Simulation summary

Crystal	Space group	Case	Method	Remark	Residual resistivity increase per at.% of defects, dilute limit [μΩ cm per at.%]
CoSi2	Fm-3m	added In atom, having taken the site of one Si, which it pushed off	LAK + defect scattering theory	not checked against measurements; less reliable, as a host atom has left its site	18.0